compound	symmetry	system	theory	remark	defect formation energy [eV]
BiSeBr (bismuth selenobromide)	-	V_Bi× in a sheet, 36-atom cell, from the pure elements	GGA-PBEsol	-	4.40
orthorhombic WSeTe	Pmmn	Se_Te×, 24-atom cell, from the pure elements	DFT-LDA	-	-0.72
orthorhombic W₃MoS₂Te₆	Pmm2	S_Mo×, 48-atom cell, from the pure elements	r2SCAN+rVV10	-	4.20
trigonal TaNbW₂Co₁₂	P3m1	V_Co× (next to 8 Co, 2 Nb, 1 Ta and 1 W), 48-atom cell, from the pure elements	PET-OMat-S (machine-learned potential)	-	1.97
monoclinic InGa₄AsSb₄	Cm	As_Sb× (site 3 of 4), 30-atom cell, from the pure elements	LAK	doubtful: it includes the strain energy of another functional's geometry	-0.47
monoclinic CaAu₆Zn₆	C2/m	V_Au× (site 1 of 3), 26-atom cell, from the pure elements	HSE06 hybrid DFT	doubtful: it includes the strain energy of another functional's geometry	0.98
Na2LiRhH6	Fm-3m	neutral Li vacancy, 40-atom cell, from the pure elements	GGA-PBEsol	-	3.20
hexagonal Ba₄SrIn₆	P6̄m2	V_In× (5-fold site), 33-atom cell, from the pure elements	r2SCAN meta-GGA	-	1.23
trigonal Mg₃Y₃Pt₂Al	P31m	V_Pt×, 54-atom cell, from the pure elements	rev-vdW-DF2	doubtful: it includes the strain energy of another functional's geometry	3.09
Ga8TeSe5S2	P3m1	neutral S vacancy (site 2 of 2), 48-atom cell, from the pure elements	rVV10	-	3.15
tetragonal Fe₃Co₄Pt	I4/mmm	Co_Fe× (14-fold site), 32-atom cell, from the pure elements	vdW-DF2	doubtful: it includes the strain energy of another functional's geometry	0.21
trigonal Ta₂Nb₃C₂N₃	P3m1	V_N× (site 2 of 3), 40-atom cell, from the pure elements	r2SCAN-L	doubtful: it includes the strain energy of another functional's geometry	3.90
tetragonal Au₄GaSnSb₂	I4/mmm	Sb_Au× (next to 1 Ga, 4 Sb and 1 Sn), 32-atom cell, from the pure elements	SevenNet-0 (machine-learned potential)	-	0.05
tetragonal Ti₂ZnGa	P4/mmm	Ga_Zn×, 32-atom cell, from the pure elements	HSE06 hybrid DFT	doubtful: it includes the strain energy of another functional's geometry	-0.72
monoclinic CdZn₅S₃Se₃	Cm	S_Se× (site 3 of 3), 36-atom cell, from the pure elements	SCAN+rVV10	doubtful: it includes the strain energy of another functional's geometry	-0.29
NaAg2SbBr6	R3	neutral Cu interstitial, 30-atom cell, from the pure elements	PBEsol+D3(BJ)	doubtful: it includes the strain energy of another functional's geometry	1.90
PtAu	P63/mmc	neutral Pt vacancy, 48-atom cell, Pt-rich	HSE06 hybrid DFT	doubtful: it includes the strain energy of another functional's geometry	1.38
Sr3NiPtO6	R-3c	neutral F interstitial, 44-atom cell, from the pure elements	HSE06 hybrid DFT	doubtful: it includes the strain energy of another functional's geometry	-0.49
PtPd3Se8	C2/m	neutral Se-on-Pd antisite (site 2 of 2), 36-atom cell, from the pure elements	DFT-LDA	doubtful: it includes the strain energy of another functional's geometry	1.09
D019 Mg₃Y	-	Hᵢ×, 24-atom cell, Y-rich	GGA-PBEsol	-	-0.62
Ba2MgPd4In3	P-4m2	neutral Pd vacancy (site 1 of 3), 30-atom cell, from the pure elements	HSE06 hybrid DFT	doubtful: it includes the strain energy of another functional's geometry	1.27
rhombohedral InGa₃AlN₅	R3m	V_N× (site 3 of 5), 40-atom cell, from the pure elements	r2SCAN meta-GGA	-	3.77
PtNi5Al6	P4/mmm	neutral Ni-on-Pt antisite, 48-atom cell, from the pure elements	SevenNet-l3i5 (machine-learned potential)	-	0.83
monoclinic Ca₃Mg₂Ag	C2/m	Mg_Ca× (next to 3 Ag, 6 Ca and 5 Mg), 36-atom cell, from the pure elements	SevenNet-0 (machine-learned potential)	-	0.42
monoclinic In₆PAs₂Sb₃	Cm	V_As× (site 2 of 2), 24-atom cell, from the pure elements	optB86b-vdW	doubtful: it includes the strain energy of another functional's geometry	1.81
YbNi2	Fd-3m	neutral Yb vacancy, 24-atom cell, Ni-rich	GGA-PBEsol	-	0.97
orthorhombic MgZn₃SeTe₃	Pmm2	V_Te× (next to 4 Zn), 32-atom cell, from the pure elements	PET-OMat-S (machine-learned potential)	-	2.94
orthorhombic RuNi₃Si₈	Fmmm	V_Ni× (site 2 of 2), 24-atom cell, from the pure elements	optB88-vdW	doubtful: it includes the strain energy of another functional's geometry	1.82
rhombohedral KIrS₂	R3̄m	Sᵢ×, 28-atom cell, from the pure elements	SevenNet-0 (machine-learned potential)	-	1.17
Y4CNO2	I4/mmm	neutral N-on-C antisite, 32-atom cell, from the pure elements	GGA-PBEsol	-	-2.61
hexagonal Zr₁₀In₃Bi₃	P6̄2m	Nᵢ×, 32-atom cell, from the pure elements	optPBE-vdW	doubtful: it includes the strain energy of another functional's geometry	-4.03
triclinic Pb₂Se₅	P1	Pbᵢ×, 35-atom cell, Pb-rich	BEEF-vdW	doubtful: it includes the strain energy of another functional's geometry	-0.04